| Formula | Space group | System | Method | Remark | Result |
|---|---|---|---|---|---|
| alpha-quartz SiO2 | P3221 | Te on O's site, net spin 1 μB at charge +3 and 2 μB at charge +2 | DD-r²SCAN | it has rearranged away from the named sites; an unsure charge correction | ΔQ (+3/+2) 8.57 amu^½ Å; maximum displacement of any atom between the q = +3 and q = +2 geometries 0.60 angstrom |
| diamond cubic Si | Fd-3m | interstitial vanadium, spin state with total moment 4 μB for defect charge +1 and 5 μB for defect charge 0 | HSE06 | the spin is unsure; this level is far from its measurements | ΔQ (+1/0) 0.52 amu^½ Å; maximum displacement of any atom between the q = +1 and q = 0 geometries 0.03 angstrom |
| wurtzite GaN | P63mc | Ge on N's site, net spin 3 μB at charge +2 and 2 μB at charge +1, in a metastable form at charge +1 | HSE06 | - | ΔQ (+2/+1) 1.79 amu^½ Å; maximum displacement of any atom between the q = +2 and q = +1 geometries 0.10 angstrom |
| InGaZnO4 | P2/m | interstitial F next to interstitial H, with its cations ordered, net spin 1 μB at charge +1 and 0 μB at charge 0 | HISS | the same atoms are lower as another defect | ΔQ (+1/0) 3.25 amu^½ Å; maximum displacement of any atom between the q = +1 and q = 0 geometries 0.29 angstrom |
| 4H-SiC | - | Si-site S, quasi-cubic Si site, spin moment 1 μB in charge state -1 and 0 μB in charge state -2 | HISS | - | ΔQ (-1/-2) 1.01 amu^½ Å; maximum displacement of any atom between the q = -1 and q = -2 geometries 0.20 angstrom |
| monoclinic HfO$_2$ | P2$_1$/c | Hf-site Zr, spin state with total moment 0 μB for defect charge 0 and 1 μB for defect charge -1 | r²SCAN | one charge would lose its carrier to a band | ΔQ (0/-1) 1.26 amu^½ Å; maximum displacement of any atom between the q = 0 and q = -1 geometries 0.13 angstrom |
| zinc-blende Si$_{0.5}$Ge$_{0.5}$ | F-43m | Si-site Pd, atomically ordered alloy, net magnetization 1 μB/cell (q = -1), 0 μB/cell (q = -2) | HISS | the spin is unsure | ΔQ (-1/-2) 3.34 amu^½ Å; maximum displacement of any atom between the q = -1 and q = -2 geometries 0.21 angstrom |
| alpha-Al$_2$O$_3$ | - | O-site Se, spin state with total moment 0 μB for defect charge +2 and 1 μB for defect charge +1 | r²SCAN | one charge is never the lowest (negative U) | ΔQ (+2/+1) 7.44 amu^½ Å; maximum displacement of any atom between the q = +2 and q = +1 geometries 0.78 angstrom |
| a Si vacancy near the interface of SiO2 on Si(001) (model 3) | - | 3.3 Å into the Si from interface 2, at a site bonded to 4 Si | HSE06 | one site in one model; the defect moves or rebonds away from this site; a nearby site is lower; a lower state of another sort isn't counted; this method missed its lab check; includes rebonding | ΔQ (+1/-2) 7.7 amu^½ Å |
| Ge-I | - | substitutional Ag, spin state with total moment 2 μB for defect charge -1 and 1 μB for defect charge -2 | HISS | the spin is unsure | ΔQ (-1/-2) 2.41 amu^½ Å; maximum displacement of any atom between the q = -1 and q = -2 geometries 0.09 angstrom |
| beta-Si$_3$N$_4$ | - | Si-site Os, spin state with total moment 0 μB for defect charge 0 and 1 μB for defect charge -1 | HSE06 | - | ΔQ (0/-1) 2.09 amu^½ Å; maximum displacement of any atom between the q = 0 and q = -1 geometries 0.15 angstrom |
| zinc-blende BAs | - | B vacancy, spin state with total moment 3 μB for defect charge 0 and 2 μB for defect charge -1 | DD-r²SCAN | the spin is unsure | ΔQ (0/-1) 1.76 amu^½ Å; maximum displacement of any atom between the q = 0 and q = -1 geometries 0.09 angstrom |